Computed values

Within vdW-DF-cx, a Se-on-N substitution (SeN) in HfZrCN [R3m, rhombohedral] (sublattice concentration 1/7) is found to have a density of states within about 0.4 eV of the Fermi level of 0.259 states/eV per atom. InGa2AlP3N [Pm, monoclinic] was studied in MACE-MPA-0 (machine-learned potential), where its volume equals 19.3 Å³ per atom.